Calculated properties

CTa [Fm-3m, no. 225], bound N–vacancy pair, with the vacancy on the Ta site,, N neighboring 5 Ta, matrix C moved off the regular sites, counting the energy to form the vacancy, NH3 as N source and H2 as by-product, removed Ta sent to its elemental reservoir | PBEsol on rescaled r2SCAN geometries (remark: not checked against measurements) | E_sol (no ZPE): 5.71 eV | solution energy including r2SCAN zero-point energy: 5.29 eV
hydroxylated α-Al2O3(1-102) slab bearing 4.1 terminal and 4.1 bridged OH per square nanometer of surface, band of the O-H stretch of hydrogen-bonded OH bonded to three Al (5 modes per cell), lateral cell size 1.2 nm² | r2SCAN+rVV10 (remark: such values missed their lab check in r2SCAN+rVV10) | intensity-weighted average harmonic wavenumber: 2858 1/cm | harmonic frequency of the deuterated isotopologue (D replacing H): 2090 1/cm
an O vacancy near the interface of amorphous SiO2 on amorphous InGaZnO4 (model 2), 5.3 Å into the amorphous SiO2 from interface 2, total charge +1, reaction: among the atoms of Si-H-Si, a step that breaks O-Si and Si-H and forms Si-Si and O-H | DFT (r2SCAN) (remark: one path at one site in one model; an end point may not be fully relaxed; may include a change elsewhere in the stack; the path dips below its start; the products have a lower arrangement; not checked against measurements) | ΔE_rxn: 1.38 eV
initially bare TiN(100), then modified (N replaced by 2 O: 2.8 per nm²), recoil ejection of TiO from the surface, kick along the outward normal to the group TiO as a whole, which has 3 Ti-N and 2 Ti-O bonds to the surface and whose Ti lies 1.64 Å below the highest atom, 0.71 nm² cell at 0 K | DFT (r2SCAN) | mean length of its Ti-N bonds to the surface (before the kick): 2.31 Å | mean length of its Ti-O bonds to the surface (before the kick): 2.17 Å | Ti-O bond length within the group (before the kick): 1.64 Å | Q_Bader(group) before recoil: 1.10 e | Bader charge on the kicked Ti atom before the kick: 1.99 e | avg. Bader charge (bonded N neighbors, pre-kick): -1.71 e
MgCl2(10-14), reaction Mg* + 2 Cl* + CO(g) → Mg vacancy + MgCl2(CO)(g) at a top Mg atom (originally bonded to 5 Cl), 1.56 nm² cell | RPBE//r2SCAN+rVV10 (remark: not checked against measurements) | overall reaction energy, normalised to the number of atoms removed: 1.67 eV
methylated silica glass (SiCOH) with three Si atoms per methyl group (simulation cell Si30C10O55H30), reaction Si-CH3 + H2 → Si-H + CH4 of one molecule with one Si-CH3 bond, prior to the molecule's approach to one 1.84 Å bond taken as typical, where the attacked silicon bonds to 3 O and 1 C and the departing carbon to 3 H and 1 Si, making angles of 111°, 111° and 111° with the bond | r2SCAN+rVV10 (remark: the glass is a bond-switching model) | Bader effective charge of the Si being attacked: 3.16 e | q_Bader(leaving C): -0.76 e
a-HfO2 and a-SiO2 between two TiN(001) electrodes (+1.7 O/nm²), model's only O atom bonded to one Hf and one Si in the amorphous SiO2 in a stack | PBEsol on r2SCAN geometries (remark: atoms' shifts narrowly missed their lab check; one small model of the interface; the shift's zero is unsure by a few tenths of an eV; includes this model's interface dipole) | initial-state O 1s binding-energy shift (relative to the mean line 3 to 5.5 Å from the metal in the amorphous HfO2): -0.06 eV
HfBr4 on an otherwise clean Mo(110) surface, molecular adsorption, coverage 0.89 nm⁻² | r2SCAN+rVV10 (remark: partly dissociated, with a bond stretched by over 18%) | deformation energy of the surface: 0.28 eV | adsorbate contribution to the deformation energy: 4.23 eV | E_int between the deformed adsorbate and surface: -8.56 eV | E_ads,nl (nonlocal dispersion part of the adsorption energy): -0.96 eV | adsorption-induced change in zero-point energy: 0.00 eV | highest-frequency harmonic mode of the adsorbate: 231 1/cm
scission of the B–O bond in the borosilicate glass model cluster B(OH)2-OSi(OH)3 by aqueous HF2⁻, with 3 extra explicit water molecules and 1 M etchant, via an associative route other than the lowest route identified | r2SCAN-D4/SMD//B3LYP-D4 (remark: this method missed its lab check) | Gibbs energy of activation at 25 °C taken as the largest increase from the reactants or any preceding minimum: 34.4 kJ mol⁻¹
AlN (wurtzite), Zn content 16.7% and Ta content 8.33% of cation sites, fully relaxed, single Al36Zn8Ta4N48 SQS, single domain | DFT (PBEsol) (remark: the same calculation in r2SCAN+rVV10 missed its lab check) | piezoelectric charge constant d33: 7.7 pm/V | piezoelectric charge constant d31: -3.0 pm/V | piezoelectric charge constant d15: -3.2 pm/V | effective piezoelectric coefficient d33,f of a clamped film along c: 5.44 pm/V
e + SnCl(NH2)3 → Cl + Sn(NH2)3+ + 2e (dissociative ionization, gas phase) | CCSD(T)//ωB97X-D3(BJ) (remark: not checked against measurements; a structure keeps a stray imaginary mode) | 0 K thermochemical limit for the reaction: 10.54 eV
bromellite (BeO), C_Be defect, q = -4, C relaxed off-site to a vacancy–interstitial-like geometry, no electron–phonon scattering, isotropic average | r2SCAN + T-matrix and Boltzmann transport (remark: this method missed its lab check on dopants that give free carriers; the defect's scattering is probably a little low) | defect concentration for a 10% reduction in lattice thermal conductivity at 300 K: 2.7e+18 cm^-3 | defect concentration for a 50% reduction in lattice thermal conductivity at 300 K: 2.9e+19 cm^-3